Simulation summary

* amorphous SiO2 surface bearing 4.1 OH groups per nm², reaction BuSH → SBu* + H* (by S-H scission, opening one of the surface's Si-O bonds; BuSH = butanethiol), 1.45 nm² surface unit cell, gas-phase pressure of 10 Pa: transition-state theory on ωB97M-V//r²SCAN+rVV10 (remark: r2SCAN+rVV10 missed its lab check on sticking probabilities; a lower path may exist; one patch of a glass that a learned potential made; the slab has a lower form; with estimated vibrations) decadic logarithm of the rate coefficient in s⁻¹ for reaction out of the adsorbed state at 250 °C -4.2
* gas-phase dissociation PH2Ph → PH2 + Ph: r²SCAN-D4//ωB97X-D3(BJ) (remark: not checked against measurements) bond dissociation energy at 0 K 3.20 eV
* gas-phase dissociative electron attachment e⁻ + GeMe3(SMe) → GeMe2(SMe)⁻ + CH3: ωB97M-V//ωB97X-D3(BJ) (remark: not checked against measurements) thermochemical onset at 0 K 1.60 eV
* Al(CH3)Cl(a) → AlCl(a) + CH3(a) on the molybdenum (111) surface: harmonic transition-state theory on r²SCAN+rVV10//rev-vdW-DF2 (remark: the same calculation in rev-vdW-DF2 missed its lab check on barriers) log10(kf/s⁻¹) at 200 °C 8.2, log10(kf/s⁻¹) at 300 °C 9.1, log10(kf/s⁻¹) at 400 °C 9.8, log10 of the reverse rate constant in s⁻¹ at 300 °C, per site at unit coverages 8.4
* conversion of Ta(NH2)Cl5* to Ta(HCl)(NH)Cl4* on N-terminated ε-TaN(10-11): harmonic transition-state theory on RPBE//rev-vdW-DF2 (remark: the barrier may be too low, as DFT didn't follow the whole path) log10(kf/s⁻¹) at 200 °C 0.4, log10(kf/s⁻¹) at 300 °C 2.8, log10(kf/s⁻¹) at 400 °C 4.5, log10 kr (s⁻¹) for the reverse reaction at 300 °C 9.1
* NiAl(110) slab with one Ge atom substituted at the Ni site 4.2 Å below its Al/Ni-terminated surface: rev-vdW-DF2 Ge height above the topmost atoms of the clean surface -4.04 Å, off-center displacement of Ge 0.11 Å, nearest Ge–Al separation 2.58 Å, nearest Ge–Ni separation 2.76 Å, q_Bader(Ge) -1.38 e, greatest distance moved by a host atom 0.22 Å
* gas-phase reaction InF2(OH) → InF2 + OH: ωB97M(2)//PBE0-D3(BJ) (remark: not checked against measurements) DH_298 (bond dissociation enthalpy) 338.6 kJ mol⁻¹
* amorphous Al2O3 on an amorphous InGa3Zn2O8 substrate, mean line of the regular O atoms inside the amorphous Al2O3 in a stack: r²SCAN ΔSCF on HSE06 geometries (remark: one small model of the interface; includes this model's interface dipole) O 1s core-level binding energy referenced to the a-InGa3Zn2O8 VBM (calibrated against one experimental line) 529.07 eV